the gas-phase protolysis Pt(CH3)I(CO)2 + HI → PtI2(CO)2 + CH4 by transition-state theory with Eckart tunneling on r2SCAN-D4//ωB97X-D3(BJ) (remark: the same calculation in ωB97M-V missed its lab check on rates) -> log10 of the rate constant in cm³ molecule⁻¹ s⁻¹ (100 °C, high-pressure limit) -24.1, log10 of the rate constant in cm³ molecule⁻¹ s⁻¹ (200 °C, high-pressure limit) -21.9, log10 of the rate constant in cm³ molecule⁻¹ s⁻¹ (300 °C, high-pressure limit) -20.4, log10 of the rate constant in cm³ molecule⁻¹ s⁻¹ (400 °C, high-pressure limit) -19.4
quartz-type GeO2, nickel interstitial defect by r2SCAN with HSE06 band edges (remark: a lower state may be missing; less sure for a partly filled d or f shell; a charge may not be stable; the host's gap may be too narrow) -> transition level above valence band (0/-1) 5.42 eV, transition level below conduction band (0/-1) 0.06 eV
atomic N adsorbed on Al/Cu-terminated η2-CuAl(001) (axes b < c < a) by rev-vdW-DF2 (remark: this method missed its lab check) -> formation energy (against NH3(g) and H2(g)) 0.39 eV
zinc blende GaP (F-43m), migration of the molybdenum interstitial, path: the lowest for long-range travel, charge 0 by PBEsol (remark: a change of spin could lower the barrier; not checked against measurements) -> migration barrier 2.13 eV, migration volume (positive if pressure raises the barrier) 17.1 Å³, slope of the migration barrier with tensile biaxial strain in the (001) plane (minimum over orientations) -121 meV/%, slope of the migration barrier with tensile biaxial strain in the (001) plane (maximum over orientations) -60 meV/%, slope of the migration barrier with tensile strain under uniaxial stress along [110] (minimum over orientations) -83 meV/%, slope of the migration barrier with tensile strain under uniaxial stress along [110] (maximum over orientations) -3 meV/%
ZnInGaO4 (R3m), As on O's site, ordered model, (1 Ga + 3 Zn)-coordinated O site, charge -1, no free-carrier scattering, 1e20 defects/cm³, 300 K, relaxation-time approximation by HSE06 (partly with r2SCAN force constants) + T-matrix and Boltzmann transport (remark: the same calculation in r2SCAN missed its lab check on dopants that give free carriers; the defect's scattering is probably a little low; the change in the bonds probably reaches beyond the atoms calculated; the real, disordered material conducts heat much less well) -> phonon frequency (below which 50% of the heat is carried) 1.3 THz, phonon mean free path (below which 50% of the heat is carried) 210 nm
amorphous indium gallium oxide with an atomic In:Ga ratio of 2:1, O atom (neighbours Ga at 1.85 Å (which has 4 O), In at 2.08 Å (4 O), In at 2.16 Å (6 O)), defect-free, quenched sample 6, 1 eV broadening, energy scale calibrated to ZnO's measured peak by r2SCAN with half a core hole (remark: not checked against measurements; a learned potential made the glass) -> peak cross-section of the O K-edge absorption (1st of 2 peaks) 1.05 Mb, peak cross-section of the O K-edge absorption (2nd of 2 peaks) 1.13 Mb
clean h-La2O3(0001) surface, C atom (bonded to 3 H and C; one of 2 alike) of intact adsorbed iPrOH, coverage 0.83 per nm² by r2SCAN ΔSCF on r2SCAN+rVV10 geometries (remark: its lab check passed, but had no case like this; a little less sure, as it converged slowly) -> core-level C 1s binding energy (from the vacuum level of the adsorbate-free surface, calibrated to one measured line) 289.58 eV
Al(CH3)3 adsorbed on Rh(100) by r2SCAN+rVV10//rev-vdW-DF2 (remark: the same calculation in rev-vdW-DF2 missed its lab check) -> adsorption energy (negative if bound) -2.85 eV, formation energy (against Al(s), CH4(g) and H2(g)) -0.67 eV